crystal & space group & functional & remark & ΔHf [eV atom⁻¹] \\
\hline
Ir2PdSi2 & P4/mbm & PBEsol & - & -0.60 \\
Bi4Ag3PdBa2 & P-4m2 & PBEsol & - & -0.46 \\
Sn5Sc2Ge & Amm2 & r2SCAN & - & -0.23 \\
Rh2TiHfSi2 & Pmn21 & r2SCAN & - & -1.07 \\
Ta12SnAu3 & Fm-3 & PBEsol & - & -0.07 \\
Cd3Mg3SSe5 & Cm & r2SCAN & - & -1.13 \\
HgAgCuSiSe2Te2 & Aem2 & LDA & doubtful: it includes the strain energy of another functional's geometry & -0.13 \\
Bi2SnHg & R-3m & optB86b-vdW & doubtful: it includes the strain energy of another functional's geometry & 0.07 \\
Co3TaTi2 & Imma & PET-OMat-S (machine-learned potential) & - & -0.32 \\
TiZr2Mg2 & I4/mmm & SCAN+rVV10 & doubtful: it includes the strain energy of another functional's geometry & -0.02 \\
Nb8Ge & Fmmm & r²SCAN+rVV10 & - & -0.09 \\
Co2Rh3Ir3Zr8 & Cm & PBEsol & - & -0.71 \\
AuTa4SiC2 & P-6m2 & r2SCAN & - & -0.54 \\
Ti3Ir2Pt & P4/mmm & SevenNet-l3i5 (machine-learned potential) & - & -0.90 \\
PdTeO3 & C2/m & r²SCAN+rVV10 & - & -0.84 \\
Pb3Sn2S2Te3 & Cm & rev-vdW-DF2 & doubtful: it includes the strain energy of another functional's geometry & -0.45 \\